| crystal | space group | functional | result |
|---|---|---|---|
| inverse trirutile Cr₂WO₆ | - | r²SCAN+U (on a learned potential's structures, which DFT didn't relax again where its forces were small, with any size correction from that potential's own relaxations) | migration energy for vacancy-mediated O diffusion along the most favorable pathway 1.81 eV |
| AcPt₂Al | Pnma, #62 | r2SCAN | G 27 GPa; E-modulus 74 GPa |